Within vdW-DF2, tetragonal scheelite BiO₄V (I4₁/a, #88) is found to have an E_f of -2.27 eV per atom. HgLi₂Se₂ (I4/mmm, #139) was studied in DFT (PBEsol), where its E_f equals -0.70 eV per atom. BaHgSn (P-6m2, #187) was studied in DFT-LDA, where its E_f equals -0.66 eV per atom. MgSnTe₂ (P3m1, #156) was studied in DFT (PBEsol), where its E_f equals -0.49 eV per atom. Within MACE-MPA-0 (machine-learned potential), Rb2KTlBr4 (P2/m) is found to have an E_f of -1.67 eV per atom. Cu3In (Pm-3m) was studied in mBEEF, where its E_f equals 0.01 eV per atom. Cd₂MgSeTe₂ (Cm, #8) was studied in PET-MAD-S 1.6 (machine-learned potential), where its E_f equals -0.82 eV per atom. Within HSE06 hybrid DFT, BaRhPO6 (P312) is found to have an E_f of -1.77 eV per atom. Within SevenNet-l3i5 (machine-learned potential), Hf2CS (R3m) is found to have an E_f of -1.33 eV per atom. Within DFT-LDA, Cu₂LiS₄Sb (I-42m, #121) (remark: doubtful: it includes the strain energy of another functional's geometry) is found to have an E_f of -0.53 eV per atom. Within DFT-LDA, CaBi2S2O2 (Cm) is found to have an E_f of -1.27 eV per atom. InOPS₃ (P1, #1) was studied in r2SCAN meta-GGA, where its E_f equals -0.90 eV per atom. Within PET-MAD-S 1.6 (machine-learned potential), AlBaSiSrZn₂ (P3m1, #156) is found to have an E_f of -0.35 eV per atom. Within r2SCAN meta-GGA, AlIn₂Ir₃ (P4/mmm, #123) is found to have an E_f of -0.43 eV per atom. Within DFT (PBEsol), Ge₂Ta₂TiZr (I4mm, #107) is found to have an E_f of -0.60 eV per atom. NiCr (Pmma) was studied in SevenNet-l3i5 (machine-learned potential), where its E_f equals -0.02 eV per atom.